Q: What does rev-vdW-DF2//r²SCAN+rVV10 give for the etch step (*Si)(*SiH)2SiI + I2(g) → (*SiH)2SiI2 + *SiI (I2 breaking the Si-Si back bond) on Si(110), with one H on each top Si atom (1.25 nm² cell) (remark: not checked against measurements)?
A: The energy of reaction from isolated reactants to product at the most favorable site sampled is 0.02 eV.